Simulation summary

* MnBi$_{2}$Te$_{4}$ (No. 166), 2D sheet, 1-layer: LDA (remark: doubtful) reciprocal of the direction-averaged inverse hole effective mass 0.421 m₀
* SnSi$_{2}$C$_{3}$ (No. 44), P on the C site (P$_{\mathrm{C}}$) (4-fold site), 1-in-15 replacement: SevenNet-l3i5+D3(BJ) (machine-learned potential) substitution energy 0.46 eV
* Mg$_{4}$SiGe$_{3}$N$_{8}$ (No. 1): GLLB-SC theoretical band gap E$_{g}$ 5.50 eV
* InOBr (indium oxide bromide) (No. 59), 2D sheet, 1-layer: HSE06@PBE theoretical band gap E$_{g}$ 3.46 eV
* ordered TaAs$_{0.5}$P$_{0.5}$ (010) (No. 44), 6.8 Å thick: PBE (remark: doubtful: it includes the strain energy of another functional's geometry) E$_{surf}$ 2.52 J m-2
* Ge2C3 (R3m), sheet, 2 layers: LDA density of states N(E) averaged over approximately E$_{F}$ ± 0.2 eV 0.130 states/eV per atom
* FeSb$_{2}$ (iron diantimonide) (No. 58), (001) face, 6.6 Å thick: PBE workfunction 4.15 eV
* CuGaSSe (No. 9): PBE lowest optical-branch frequency at the BZ center (negative for an imaginary mode) 68.77 cm-1